DFT results

r2SCAN+D3(BJ) run on SbScSe3 in P21/m, uniaxial strain ε = -1% along [100] finished: energy relative to the unstrained cell = 0.600 meV/atom, uniaxial stress, positive in tension = -0.737 GPa
BLYP run on Al3CuGa2Y3 in P-62m finished: calculated band gap = 0.0 eV
Tersoff (force field) run on GeSi2 in Imma, uniaxial strain ε = -0.5% along [010] finished: volume = 21 Å³/atom
DFT (PBEsol) run on GeSi4Sn3 in Cmm2 finished: energy of formation = 0.1 eV/atom
HSE06 hybrid DFT run on AlB2-type manganese diboride, sheared by +3.38% between the [0001] and [11-20] axes finished: calculated band gap = 0.0 eV; vs experiment: unstrained MnB2 (P6/mmm): band gap 0 eV (a metal, no gap)
r2SCAN meta-GGA run on C2HfZr2 in R-3m, in the HfTi2C2 lattice finished: resistivity times mean free path, ρλ (along c) = 25.20 10⁻¹⁶ Ω m²
DFT (PBEsol) run on AgAlAu2 in P4/mmm finished: resistivity times mean free path, ρλ (in the basal plane) = 9.580 10⁻¹⁶ Ω m², resistivity times mean free path, ρλ (along c) = 12.24 10⁻¹⁶ Ω m², Poisson's ratio (Hill average) = 0.402
DFT (PBEsol) run on CdAs2 (cadmium diarsenide) in I4122 finished: volume = 25 Å³/atom
AM05 run on Hf2InZr in P4/mmm finished: density of states within about 0.2 eV of the Fermi level = 0.830 states/eV per atom, mean Fermi velocity = 3.584 10⁵ m/s
r2SCAN meta-GGA run on Al2GaP2Sb in Cm (remark: doubtful) finished: hole mass (harmonic mean over directions) = 0.389 m_e
r2SCAN meta-GGA run on Ag2CuO6ScY2 in C2 finished: energy of formation = -2.5 eV/atom
DFT (PBEsol) run on Ga2Ir3Sr in P6/mmm finished: resistivity times mean free path, ρλ (along c) = 6.872 10⁻¹⁶ Ω m², Poisson's ratio (Hill average) = 0.295, longitudinal speed of sound in a polycrystal = 4.638 km/s, transverse speed of sound in a polycrystal = 2.501 km/s, elastic Debye temperature = 320.5 K